Simulation summary

According to DFT-PBE, the (101) surface of CoNiSi4 (P4/mmm) (6.2 Å film) (remark: doubtful) has a N(E) within ~0.2 eV of E_F of 0.226 states/eV per atom.
At the WC level, a (001) film of WNbSi4 (about 12 Å thick, with As for the outermost Si) shows a N(E) within ~0.2 eV of E_F of 0.451 states/eV per atom.
At the DFT-PBEsol level, RuCuAl2 (Cmme) shows a N(E) within ~0.2 eV of E_F of 0.494 states/eV per atom.
At the DFT-PBE level, an AuCu3-type YIn3(111) slab (Pm-3m) (7.9-Å-thick slab) (remark: doubtful) shows a N(E) within ~0.2 eV of E_F of 0.621 states/eV per atom.
At the DFT-PBE level, the (110) surface of CoCuAl (F-43m) (3.9 Å film) shows a N(E) within ~0.2 eV of E_F of 0.959 states/eV per atom, a spin polarisation of the electronic states near the Fermi level of -46.75 % and a maximum spin magnetic moment on a single atom of 1.090 Bohr magnetons.
According to DFT (r2SCAN), the (100) surface of CoNi2Si6 (I4/mmm) (7.6 Å film) has a N(E) within ~0.2 eV of E_F of 0.262 states/eV per atom.
At the AM05 level, the (110) surface of α-MoSi2 (I4/mmm) (4.6 Å film) shows a N(E) within ~0.2 eV of E_F of 0.833 states/eV per atom.
According to DFT-PBE, a Ta2WCN2(010) slab (Amm2) (13.8-Å-thick slab) has a N(E) within ~0.2 eV of E_F of 0.445 states/eV per atom.
According to DFT-PBEsol, In2Bi (P-6m2) has a N(E) within ~0.2 eV of E_F of 0.463 states/eV per atom and an avg. Fermi velocity v_F of 10.09 10⁵ m/s.
According to DFT (r2SCAN), IrCuAl4 (I422) (remark: doubtful) has a N(E) within ~0.2 eV of E_F of 0.322 states/eV per atom.
At the DFT-PBEsol level, a film with its surfaces parallel to the (100) planes of InSb (thickness of about 12 Å, with substitution of the outermost Sb by P) shows a N(E) within ~0.2 eV of E_F of 0.551 states/eV per atom.
According to DFT (LDA), the (010) surface of VRuO4 (P21/c) (4.7 Å film) has a N(E) within ~0.2 eV of E_F of 0.682 states/eV per atom.
According to DFT (r2SCAN), a LuNi2Ge2(100) slab (I4/mmm) (6.0-Å-thick slab) has a N(E) within ~0.2 eV of E_F of 0.588 states/eV per atom.
At the DFT-PBE level, a Pt2GeSi(100) slab (Pmn2_1) (5.5-Å-thick slab) shows a N(E) within ~0.2 eV of E_F of 0.455 states/eV per atom.
According to DFT-PBE, a two-dimensional (2D) nanosheet of Janus PtSSe (3-layer) (remark: doubtful) has a N(E) within ~0.2 eV of E_F of 0.144 states/eV per atom.
According to optB88-vdW, a ZrP2(010) slab (Pnma) (3.5-Å-thick slab) has a N(E) within ~0.2 eV of E_F of 0.395 states/eV per atom.
According to DFT (LDA), the (11-20) surface of Ge4Si3C (P3m1) (5.6 Å film) has a N(E) within ~0.2 eV of E_F of 0.250 states/eV per atom.
According to DFT-PBE, a B1 InN(001) slab (4.7-Å-thick slab) (remark: doubtful) has a N(E) within ~0.2 eV of E_F of 0.114 states/eV per atom.
At the DFT-PBE level, the (10-11) surface of TiCo6Ge6 (P6/mmm) (3.8 Å film) shows a N(E) within ~0.2 eV of E_F of 1.112 states/eV per atom.
At the DFT-PBEsol level, the (10-10) surface of W2Ta (P-3m1) (7.9 Å film) shows a N(E) within ~0.2 eV of E_F of 0.980 states/eV per atom.
At the r2SCAN+SOC level, Th3Si2 (P4/mbm) shows a N(E) within ~0.2 eV of E_F of 0.772 states/eV per atom.
According to PW91, a (110) slab of osbornite (TiN) (4.5-Å-thick slab) has a N(E) within ~0.2 eV of E_F of 0.568 states/eV per atom.
At the DFT (r2SCAN) level, a ZrTiGe2Si2(100) slab (C2) (10.9-Å-thick slab) shows a N(E) within ~0.2 eV of E_F of 0.446 states/eV per atom.
According to RPBE, a Cu2ZrP2(0001) slab (P-3m1) (18.2-Å-thick slab) has a N(E) within ~0.2 eV of E_F of 0.161 states/eV per atom.
According to DFT (r2SCAN), a Cr2In(110) slab (I4/mmm) (8.5-Å-thick slab) has a N(E) within ~0.2 eV of E_F of 0.602 states/eV per atom.
At the DFT-PBE level, a film with its surfaces parallel to the (001) planes of ScSb (thickness of about 12 Å, with substitution of the outermost Sc by Y) shows a N(E) within ~0.2 eV of E_F of 0.195 states/eV per atom.
At the DFT (LDA) level, an InAl5(010) slab (C2/m) (4.5-Å-thick slab) (remark: doubtful) shows a N(E) within ~0.2 eV of E_F of 0.472 states/eV per atom.
At the DFT-PBE level, a L10 NiCu(110) slab (P4/mmm) (5.2-Å-thick slab) shows a N(E) within ~0.2 eV of E_F of 1.693 states/eV per atom.
According to DFT (r2SCAN), an omega-Ti(10-10) slab (12.9-Å-thick slab) has a N(E) within ~0.2 eV of E_F of 1.185 states/eV per atom.
At the DFT-PBEsol level, a Co2InSb(100) slab (C2/m) (6.0-Å-thick slab) shows a N(E) within ~0.2 eV of E_F of 1.097 states/eV per atom.
According to DFT-PBEsol, a two-dimensional (2D) nanosheet of CoNiO4 (P2/m) (3-layer) has a N(E) within ~0.2 eV of E_F of 0.494 states/eV per atom, a spin polarisation of the electronic states near the Fermi level of -75.43 % and a maximum spin magnetic moment on a single atom of 0.737 Bohr magnetons.
At the DFT-PBEsol level, La3Sc (Imm2) shows a N(E) within ~0.2 eV of E_F of 1.718 states/eV per atom and an avg. Fermi velocity v_F of 2.158 10⁵ m/s.